First-principles data

formula  space group  theory  ΔH$_{f}$ [eV/atom]
ZrNbAlC  P-6m2  r2SCAN-L  -0.66